DFT results

Q: What does RPBE on r2SCAN geometries give for one impact of a neutral 5 eV H atom on initially bare Si(100), with buckled dimers (p(2×2)), after adding 13.5 F per nm² (incident along the normal, aimed at a point 0.1 Å from the highest Si atom, on a line that passes 1.30 Å from F 0.8 Å above the top and 1.50 Å from F 0.6 Å above the top, slab at 0 K, at the moment of the greatest force on the projectile) (remark: not checked against measurements; one trajectory, not a mean)?
A: The potential energy change ΔE_pot from the resting slab and far-off projectile is 4.30 eV.

Task: estimate the LAK on r2SCAN geometries result for a Zn atom (bonded to 5 O; 3.46 Å from the defect) at interstitial H (charge -1; as a hydroxyl; nearest metals Ga at 2.4 Å, In at 2.5 Å, Ga at 2.5 Å, Zn at 2.6 Å and Zn at 2.6 Å) in amorphous oxide with a metal composition of In:Ga:Zn = 5:1:6 (remark: such values missed their lab check; a learned potential made the glass; it may ionize in a larger cell; metals trap two of the electrons, and in HSE06 such forms are almost never as stable as charge +1; includes a lasting rearrangement of the glass).
Answer: nuclear quadrupole coupling constant C_Q of ⁶⁷Zn -26.5 MHz